Computed values

half-Heusler HfNiSi (-0.75% biaxial strain in the (001) plane) was studied in DFT-PBE, where its E_strain equals 1.774 meV atom⁻¹ and its direction-averaged in-plane stress σ_ip (positive for tension) equals -2.283 GPa.